## diamond (carbon), substitutional Pt, defects of charge +2 at 1 × 10²⁰ cm⁻³, no scattering by free electrons or holes
HSE06 (partly with r2SCAN force constants) + T-matrix and Boltzmann transport results
remark: the same calculation in r2SCAN missed its lab check on dopants that give free carriers; from a small supercell, whose images affect the defect strongly
phonon thermal conductivity degradation (T = 300 K): 80 %
Δ(1/κ) at 300 K: 1.6 m K/kW